| compound | system | theory | remark | result |
|---|---|---|---|---|
| LuSi–Si(111) interface, with Y segregation | - | r2SCAN with HSE06 band edges | this method failed its lab check | electron barrier 0.41 eV; hole barrier 0.71 eV |
| Y0.6Ge0.4O1.7/GaN insulator-semiconductor interface | - | r2SCAN with hybrid band edges | a learned potential made the glass | hole barrier 1.301 eV |
| Hf3AlN(010) (Cmcm) grown on GaN(110) (F-43m) | - | r2SCAN+rVV10 | - | shortest distance across 2.34 Å; interface dipole 0.15 eV |
| R-3 La4Ti3O12(10-14) on Amm2 BaTiO3(100) | - | r2SCAN+rVV10 | - | work of separation 1.67 J/m²; shortest distance across 1.84 Å; interface dipole -0.78 eV |
| MgF2(101) (P42/mnm) grown on AlInN2(110) (Pmc21) [wurtzite (10-10)] | - | r2SCAN+rVV10 | - | work of separation 1.11 J/m²; shortest distance across 1.78 Å; interface dipole 0.13 eV |
| Ti2GaC(0001) (P63/mmc) grown on ZrO2(100) (Pca21) | - | r2SCAN+rVV10 | - | shortest distance across 2.03 Å; interface dipole 0.93 eV |
| CaGe2–6H-SiC(0001) interface | - | r2SCAN with HSE06 band edges | this method failed its lab check | electron barrier 1.11 eV; hole barrier 1.79 eV |
| TaSi2 on Ga2AsP(001) | - | r2SCAN with HSE06 band edges | this method failed a lab check: a barrier's change between two contacts on one III–V crystal; this method failed a lab check: a barrier's change between two nitrides or other such compounds on Si or Ge | electron barrier 0.94 eV; hole barrier 0.87 eV |
| AuSn(10-11) (P63/mmc) grown on SrSe(100) (Fm-3m) | - | r2SCAN+rVV10 | this method failed a lab check: work of separation | work of separation 0.73 J/m² |
| FeAl3Si2(100) (Pbcn) contact to ZrO2(110) (P21/c) | - | r2SCAN+rVV10 with HSE06 band edges | this method failed a lab check: a barrier's change between two metals on one substrate | electron barrier 1.17 eV; hole barrier 4.03 eV |
| Al- or Ga-site Mn at the AlAs-on-GaAs(001) interface | sheet concentration of 1.56×10¹⁴ atoms/cm² | HSE06 | - | segregation energy (from the interior of GaAs) 0.03 eV; segregation energy (from the interior of AlAs) -0.09 eV; partition energy (inside AlAs less inside GaAs) 0.11 eV |
| TiW(100) (Fd-3m) [bcc (100)] grown on HgCdTe2(001) (P-4m2) [zincblende (100)] | - | r2SCAN+rVV10 | - | shortest distance across 2.85 Å; interface dipole -0.30 eV |